crystal  space group  theory  result
Cs2RhCl2F4  I4/mmm  DFT (r2SCAN)  effective density of valence states at 300 K 2.5e+20 per cm³; distance to the next valence band of its spin 0.00 eV; distance to the valence top of the other spin 0.21 eV
Ni2RhCu3  P21/m  DFT (r2SCAN)  field gradient Vzz (Rh) 1.97 ×10²¹ V/m²; field gradient's asymmetry (Rh) 0.49